Calculated properties

ωB97X-D3(BJ) gives the product complex of the gas-phase ligand exchange Ir(Me-amd)(CO)2 + SiH2Cl2 → IrCl(CO)2 + SiH2ClN(C(CH3)(NCH3))(CH3) (singlet; Me-amd: N,N'-dimethylacetamidinate) a silicon–nitrogen distance for the bond that the reaction forms of 1.76 Å and a MBO(Si–N) for the bond formed during the reaction of 0.99.
r²SCAN ΔSCF on r²SCAN+rVV10 geometries predicts that an N atom (bonded to 2 C and Hf; one of 2 alike) of intact adsorbed Hf(NMe2)4 on bare Si0.5Ge0.5(100), with buckled dimers (p(2×2)) (coverage 0.82 per nm²) (remark: not checked against measurements; one random arrangement of the alloy; a bond of the surface opens) has a N 1s binding energy shift relative to N bonded to 2 C and one Hf in gas-phase TDMAH of 0.02 eV, an initial-state term of ΔE_B(N 1s), referenced to N coordinated to 2 C and Hf in the free Hf(NMe₂)₄ molecule of 1.59 eV and a screening contribution ΔE_scr to the N 1s XPS shift from N with 2 C and one Hf as nearest neighbours in Hf(NMe2)4 vapour of -1.57 eV.
DFT (PBEsol) predicts that the band of the antisymmetric N-H stretch of hydrogen-bonded NH2 bonded to Hf and Si (one mode per cell) at the reacting site before the step N-H* + N-HfCl3* → (N)2HfCl2* + HCl (earlier: HfCl4 binds at N-H and loses Cl as HCl) on NH2/NH-terminated β-Si3N4(0001) (6.0 NH2 nm⁻², 6.0 NH nm⁻²) (simulation cell of 1.5 nm²) (remark: such values missed their lab check in r2SCAN+rVV10) has a harm. freq. of 3321 cm^-1.
harmonic transition-state theory on RPBE//rev-vdW-DF2 predicts that the dissociation of adsorbed CHCHNH into adsorbed CHCHN and H on the Co/Si-terminated CoSi2(110) surface has a log10(k_1/s⁻¹), forward step, T = 200 °C of -0.1, a log10(k_1/s⁻¹), forward step, T = 300 °C of 2.2, a log10(k_1/s⁻¹), forward step, T = 400 °C of 3.9 and a log10 of the site-normalized backward rate constant in s⁻¹ at unit coverages, 300 °C of 3.8.
r²SCAN+rVV10 gives the reaction Si-O + H2 → Si-H + H-O of one molecule with one Si-O bond in amorphous La2Si2O7 (at one 1.63 Å bond picked for a low transition state, with the attacked Si bonded to 4 O, and the leaving O to 1 Si and 2 La at angles of 99° and 124° to the bond, with the molecule beside it, before it reacts) (remark: a learned potential made the glass; other bonds change too) a Si···O separation of the attacked centre and the leaving atom of 1.61 Å, a distance from the molecule-derived attacking H to the attacked Si site of 4.52 Å, a H···H distance (attacking atom of the molecule to transferred atom) of 0.76 Å and a d(O_leaving–H_transferred) of 3.00 Å.
HISS predicts that a (V_N + 2H) defect near the interface of Si3N4 on the polar surfaces of Al0.25Ga0.75N (in Al0.25Ga0.75N, 1.4 Å from the metal-polar Al0.25Ga0.75N(0001)/Si3N4 interface (no. 1)) (remark: one site in one model; the passivant doesn't stay bonded at the defect; its depth differs with its charge; not checked against measurements) has an E_bind(2 H) referenced to free atoms, positive for binding, q = +3 for both initial and final states of 7.25 eV, an E_bind(2 H) referenced to free atoms, positive for binding, q = +2 for both initial and final states of 5.56 eV, a binding energy vs. 2 free H atoms (bound if > 0), Fermi energy at the valence-band maximum of Al0.25Ga0.75N of 7.25 eV and a binding energy relative to 2 free H atoms (positive if bound), Fermi level at mid-gap of Al0.25Ga0.75N of 4.82 eV.
r²SCAN + T-matrix predicts that a Bi-for-Al substitution in wurtzite aluminium nitride (space group P6_3mc) (charge state +2) (remark: not checked against measurements; the defect's scattering is probably a little low; a charged defect's resonance can depend on the cell's size) has a lowest resonant phonon-scattering frequency, sharp or broad, from the scattering phase shifts of 3.0 THz.
hybrid DFT (HSE06) predicts that Lu on the Hf site (Lu_Hf) in baddeleyite-type HfO2 (charge 0, spin 1/2, about C1 symmetry, nucleus: O with 2 Hf at 2.11 to 2.21 Å and 1 Lu at 2.25 Å, with the most spin) (remark: a lower, rearranged state exists) has a ¹⁷O principal hyperfine coupling constant (smallest in magnitude) of 75.2 MHz, a ¹⁷O HFC principal value A_ii (second largest in magnitude) of 76.1 MHz, a ¹⁷O principal hyperfine coupling constant (largest in magnitude) of -282 MHz and a core contribution to the ¹⁷O Fermi contact term of 101 MHz.
PBEsol (partly with r²SCAN force constants) + T-matrix and Boltzmann transport gives Ir at a substitutional site (Ir_C) in cubic diamond (C) (1E20 defects/cc, defect charge -1, free-carrier scattering off) (remark: the same calculation in r2SCAN missed its lab check on dopants that give free carriers; from a small supercell, whose images affect the defect strongly; the force constants are rough) a ⟨τ_ph-def⁻¹⟩ at 4 THz (mass difference only) of 35 ns⁻¹, a ⟨τ_ph-def⁻¹⟩ at 6 THz (mass difference only) of 1500 ns⁻¹, a ⟨τ_ph-def⁻¹⟩ at 8 THz (mass difference only) of 190 ns⁻¹, a ⟨τ_ph-def⁻¹⟩ at 12 THz (mass difference only) of 70 ns⁻¹, a ⟨τ_ph-def⁻¹⟩ at 16 THz (mass difference only) of 54 ns⁻¹ and a ⟨τ_ph-def⁻¹⟩ at 24 THz (mass difference only) of 80 ns⁻¹.
r²SCAN+rVV10 gives SiHCl3 on θ-TaN(0001) with a full NH layer in place of the next N layer (adsorbed without dissociation, 1.12/nm²) (remark: an idealized termination) a d_min(Cl_ads···H_surf), nonbonded of 2.76 Å, a largest-magnitude change in Si-Cl bond length on adsorption (signed) of 0.001 Å and a largest-magnitude change in Si-H bond length on adsorption (signed) of 0.000 Å.
DFT (r2SCAN) predicts that Au interstitial in a-SiO2 (q = 0, ensemble mean over amorphous models, lowest-energy site in each) (remark: this method missed its lab check; a learned potential made the glass) has a d_NN of Au of 3.16 Å.
DFT (r2SCAN) predicts that H_i in a-In-Ga-Mg-O (In:Ga:Mg = 1:1:1) (charge -1, H bonded to an O whose neighbours are Mg at 2.11 Å, In at 2.18 Å, In at 2.40 Å, next O at 1.6 Å from the H) (remark: a learned potential made the glass; this method's wavenumbers just missed their lab check) has an ω(O-H), harmonic stretch of 2678 cm^-1, an O–H bond distance of 1.020 Å and a Bader charge of the hydrogen atom of 0.63 e.